## La2MgO6Rh (space group No. 14), (010) slab, 5.6 Å thick
r2SCAN results
surface energy per unit area: 1.4 J/m²

## SiGe (space group C2), (100) surface, 3.5 Å film, hydrogen-capped
PBEsol results
calculated band-gap energy: 3.2 eV
expt.: Si0.5Ge0.5 (alloy, amorphous): optical gap = 1.43 eV (film, hydrogenated a-Si,Ge:H, about 50 at.% Ge, magnetron sputtered, Tauc plot)

## ordered Ga0.75Al0.25P0.5Sb0.5 (space group No. 6), P_Sb[0] (next to 4 Ga), 32-atom cell, μ_i = μ_i(pure element)
HSE06 results
remark: doubtful: it includes the strain energy of another functional's geometry
E_f: -0.6 eV

## NSc2TiZn (space group No. 10)
r2SCAN results
cell parameter a: 4.136 Å
b: 4.356 Å
c lattice constant: 4.356 Å

## RuIr8 (space group I4/mmm), (110) surface, 17.2 Å film
PBEsol results
calculated band-gap energy: 0.0 eV

## Hf4NbN5 (space group I4/m), (001) surface, 6.7 Å film
SevenNet-l3i5 (machine-learned potential) results
surface energy per unit area: 1.4 J/m²

## Ag4AuPd (space group No. 12)
PBEsol results
remark: without LO-TO splitting
highest phonon wavenumber at q = 0 (without LO–TO splitting): 185 cm-1

## Pd5Ag2 (space group C2/c), (001) surface, 7.1 Å film
r²SCAN+SOC results
remark: doubtful: it includes the strain energy of another functional's geometry
surface energy per unit area: 1.6 J/m²

## LiCdPSe4 (space group I-4), (100) surface, 9.3 Å film
HSE06 results
surface energy per unit area: 0.2 J/m²

## PSbSnSr2 (space group No. 11), (010) slab, 13.2 Å thick
r²SCAN+SOC results
remark: doubtful: it includes the strain energy of another functional's geometry
surface energy per unit area: 0.6 J/m²

## ordered AlP0.25As0.25Sb0.5 (space group No. 156), Ga_Al (next to 1 As and 3 Sb), 1-in-36 replacement
SevenNet-l3i5 (machine-learned potential) results
ΔE_sub: 0.1 eV

## MnPtTe4 (space group P2/m)
PBEsol results
net magnetic moment μ: 0.4 μB per atom

## Ir3MgZr2 (space group No. 123), (101) slab, 12.4 Å thick
r²SCAN+SOC results
electron work function: 3.6 eV

## α-CNb2 (space group No. 62), Si_C, 1-in-8 replacement
r²SCAN+D3(BJ)-ATM results
ΔE_sub: 3.1 eV

## ordered SnS1.5Te0.5 (space group No. 1), Cl_Te (site 1 of 2), 1-in-4 replacement
rVV10 results
D(E) averaged from about 0.4 eV below to about 0.4 eV above E_F: 0.254 states/eV per atom

## ordered Hg0.5Zn0.5Se0.25Te0.75 (space group No. 160), Cl_Se, 1-in-4 replacement
HSE06 results
ΔE_sub: 0.5 eV